crystal; case; method; remark; C_Q (e²qQ/h) of ⁷¹Ga [MHz]
InGaZnO4 quenched into the amorphous state at 3 K ps⁻¹; "Ga atom (bonded to 4 O; 2.40 Å from the defect) at interstitial H (charge +1; as a hydroxyl; nearest metals Zn at 2.3 Å, Ga at 2.4 Å, In at 2.5 Å, In at 2.8 Å and Zn at 3.0 Å)"; LAK on r²SCAN geometries; "such values missed their lab check; a learned potential made the glass; includes a lasting rearrangement of the glass"; -20.7
amorphous Ga-Zn oxide (Ga:Zn = 2:1); "Ga atom (bonded to 6 O; 3.88 Å from the defect) at interstitial H (charge -1; as H on metal; nearest metals Zn at 1.7 Å, Zn at 1.8 Å, Zn at 1.9 Å, Ga at 3.1 Å and Ga at 3.5 Å)"; HSE06 on r²SCAN geometries; "such values missed their lab check; a learned potential made the glass; usually not the lowest form at this charge; includes a lasting rearrangement of the glass"; -23.5